Simulation summary

DFT-r2SCAN run on ilmenite-type LiNbO3 (space group R-3, rhombohedral), cobalt incorporated on the lithium sublattice, 12.5% Co-doped finished: net spin magnetisation per cell = 2 μ_B, maximum local spin moment = 2.060 μ_B
DFT-HSE06 run on CaPd2GaGe (space group P4/nmm, tetragonal), (100) surface, 6.2-Å-thick slab finished: work function = 3.84 eV
SG4 run on Hf4TiC5 (space group I4/m), (100) surface, 10.8 Å film finished: mean density of states in a window of roughly ±0.2 eV centred on EF = 0.196 states/eV per atom
GAM run on Ba5Sn2Bi (space group Fmmm, orthorhombic) finished: mean density of states in a window of roughly ±0.4 eV centred on EF = 0.761 states/eV per atom
DFT-r2SCAN run on MgGaAs (space group C2, monoclinic), (100) surface, 3.7-Å-thick slab finished: valence band maximum below the vacuum level = 4.43 eV
DFT-PBEsol run on TiFePt2, film, in (100) orientation,, approximately 8 Å in thickness, {110}-oriented in the parent tetragonal frame, nickel in place of the outermost iron (remark: doubtful) finished: average distance from each atom to its closest neighbor = 2.591 Å, geometric thickness (center to center of the outermost atoms) = 5.612 Å, distance from a substituent to the closest unsubstituted atom of the slab = 2.613 Å
DFT-PBEsol run on MgCd2Zn3Se6 (space group Cm), Sb substituting for Cd (site 2 of 2), 1 in 6 (remark: doubtful) finished: ΔE_sub = 2.35 eV
r²SCAN+rVV10 run on Pd6Sb2P (space group P31m), neutral Sb-on-Pd antisite (12-fold site), 27-atom cell finished: mean density of states in a window of roughly ±0.4 eV centred on EF = 0.403 states/eV per atom
DFT-PBEsol run on ZrNbRh6 (space group P63/mmc), neutral Zr vacancy, 48-atom cell, from the pure elements finished: ΔEf = 5.49 eV
DFT-r2SCAN run on La5Pb3Se (space group P63/mcm, hexagonal), neutral selenium on the lead site, 36-atom supercell, elemental reference states finished: ΔEf = -1.48 eV
DFT-r2SCAN run on TaMoB, film, in (001) orientation,, slab thickness of about 8 Å, surface indexed in the ordered cell finished: mean density of states in a window of roughly ±0.2 eV centred on EF = 0.642 states/eV per atom
DFT-PBEsol run on La4AgAl (space group P4/mmm) finished: min. optical phonon freq. at Γ (imag. as negative) = 36.84 cm-1
DFT (LDA) run on NiZnAs (space group F-43m, cubic), aluminum incorporated on the zinc sublattice, site fraction 1/8 (remark: doubtful: it includes the strain energy of another functional's geometry) finished: ΔE_sub = -0.85 eV
r²SCAN0 run on Mg3S2Se (space group Cc), neutral S vacancy (site 1 of 2), 72-atom cell finished: calculated largest Eg near the Fermi energy = 3.773 eV, calculated ε(lowest unoccupied) − ε(highest occupied) = 3.773 eV
HSE12s run on SrIrCoB2 (space group I-4m2, tetragonal), (100) surface, 3.7-Å-thick slab (remark: doubtful: it includes the strain energy of another functional's geometry) finished: γ_surf = 1.97 J m-2
HISS run on V8AlGe2 (space group C2/m) finished: mean density of states in a window of roughly ±0.4 eV centred on EF = 0.416 states/eV per atom
DFT-r2SCAN run on rock-salt TaC (space group Fm-3m), Re substituting for Ta, 1 in 16 (remark: doubtful) finished: ΔE_sub = 2.92 eV
DFT-r2SCAN run on CdAs2 (space group P21/c), (001) surface, 8.2 Å film finished: CBM depth below vacuum = 3.98 eV
DFT-PBEsol run on RbAlBiH (space group P3m1) finished: cell volume per atom = 27.4 Å3/atom
HSEsol+SOC run on RbMgSb (space group P4/nmm, tetragonal), (100) surface, 12.1-Å-thick slab (remark: doubtful: it includes the strain energy of another functional's geometry) finished: γ_surf = 0.45 J m-2
DFT-r2SCAN run on CrPO4F (space group C2/c) finished: lattice parameter a = 6.622 Å, lattice parameter b = 7.758 Å, unit cell dimension c = 7.124 Å
mBEEF run on Ag2HgGeS3Te (space group Cm, monoclinic), (010) surface, 8.0-Å-thick slab finished: CBM depth below vacuum = 4.61 eV
HISS run on Fr2PtH2 (space group I4/mmm, tetragonal) (remark: doubtful) finished: harmonic mean of the directional hole effective masses = 2.522 m_e
r²SCAN+D3(BJ) run on ZrTiI4 (space group Cm, monoclinic), ultrathin sheet, 1-layer finished: CBM depth below vacuum = 3.96 eV